compound	space group	functional	lowest ω$_{opt}$(Γ) (< 0 if imaginary) [cm-1]
La-Ru-Sn compound La$_{5}$RuSn$_{2}$	#55	GGA-PBEsol	30.03